{"formula": "MgInF3", "sg": "R-3", "xc": "DD-r2SCANH with spin-orbit coupling", "difference between the lowest direct and fundamental band gaps (E_dir − Eg) in DD-r2SCANH [eV]": 1.92}
{"formula": "Ga₂TiCs₂As₄", "sg": "P4₂/mcm, no. 132", "xc": "r2SCAN+rVV10", "bulk elastic modulus [GPa]": 34}